Calculations on the 48 Ga atoms in amorphous multicomponent oxide with In, Ga and Zn cations in a mole ratio of 1:4:1 (defect-free, quenched sample 7) with r2SCAN (remark: not checked against measurements; a learned potential made the glass) yield a σ of the initial-state Ga 1s CLS over atoms of 0.26 eV, a most negative initial-state Ga 1s XPS chemical shift from the mean binding energy of -0.61 eV and a maximum initial-state Ga 1s binding-energy shift relative to the mean over these atoms of 0.69 eV.